compound	symmetry	system	theory	mean nearest-neighbour distance [angstrom]	film thickness measured between the outermost atomic centers [angstrom]	separation of the closest pair of atoms [angstrom]
MnCoGe(101̄0) surface	P6̄2m, hexagonal	15.8 Å film	PBEsol	2.372	14.43	2.284
V₂Ru₂Ga(001) surface	Cmcm, orthorhombic	8.3 Å film	r²SCAN	2.500	6.310	2.446